Simulation summary

Calculations on h-BN with rev-vdW-DF2 yield a me* of 0.52 m_0. With AM05, we obtain for Hf2TiNb3N6 (No. 156) a N(E) within ~0.4 eV of EF of 0.397 states/eV per atom. With PET-OMat-S (machine-learned potential), we obtain for VCoNiSi3 (No. 160) (uniaxial strain ε = +1.2% along [0001]) a total energy per atom referenced to zero strain of 1.090 meV atom⁻¹ and a σ (uniaxial, tension positive) of 2.210 GPa. Calculations on Ga3Al3N5As (No. 8) with PET-OMat-S (machine-learned potential) yield a G_VRH of 84.93 GPa, a VRH-averaged elastic modulus E of 212.5 GPa, a VRH Poisson's ratio of 0.251, a Vickers hardness (empirical model) of 12.82 GPa, a longitudinal wave speed cL in a polycrystal of 7.361 km/s and an isotropic aggregate VS of 4.243 km/s. With GGA-PBEsol, we obtain for HfTi3O8 (No. 8) a cell volume per atom of 12 Å3/atom. Calculations on W2TeO9 (No. 123) (under biaxial strain of +1% in the (001) plane) with r²SCAN yield a calculated lowest direct bandgap of 1.652 eV. Calculations on CdZnSSe (No. 156) (under biaxial strain of +1% in the (0001) plane) with Stillinger-Weber (force field) yield a cell volume per atom of 24 Å3/atom. With GGA-PBE, we obtain for ZnGeO2 (P4/nmm) a N(E) within ~0.2 eV of EF of 0.143 states/eV per atom. Calculations on Ta3CN2 (No. 12) with GGA-PBEsol yield a cell volume per atom of 11 Å3/atom. With DFT-LDA, we obtain for a sheet of Sb2Ge3O9 (+0.5% uniaxial strain in its plane, at right angles to a shortest lattice vector) a calculated band gap of 4.1 eV. Calculations on In3Tl2AlSb6 (No. 21) with SevenNet-0 (machine-learned potential) yield a formation energy of -0.1 eV/atom. Calculations on Li4CaN2 (No. 141) (under biaxial strain of +1.2% in the (001) plane) with GGA-PBEsol yield a total energy per atom referenced to zero strain of 1.313 meV atom⁻¹ and an average in-plane normal stress (+ tensile, − compressive) of 1.680 GPa. Experiment gives unstrained GaAs (zincblende, F-43m) an electron mass of 0.068 m_e (300 K). Calculations on cubic GaAs (under biaxial strain of -3% in the (001) plane) with GGA-PBE (remark: doubtful: the gap is so narrow that the bands may be inverted) yield a me* of 0.02 m_0. Calculations on Cd7SSe6 (No. 44) with GGA-PBEsol yield a me* of 0.06 m_0. With DFT-LDA, we obtain for ScAl7N8 (No. 8) (+4.5% [100]/[001] shear strain) a calculated band gap of 4.0 eV. Calculations on HfCoSi (F-43m) with DFT-LDA yield a magnetic moment of 0.2 μ_B/atom.